Simulation summary

rearranged form of fluorinated β-Ga2O3(010), with terminal F and bridging F, recoil ejection of O from the surface, oxygen at a depth of 1.75 Å from the slab's highest atom, attached through 3 O–Ga bonds, recoiling perpendicularly outward, 0 K, 1.37 nm² cell | r2SCAN | mean O–Ga anchoring bond length, pre-kick: 1.89 Å | atoms-in-molecules (AIM) charge on the kicked O before the impulse: -1.27 e | pre-recoil average Bader net charge of the gallium atoms bonded to it: 2.00 e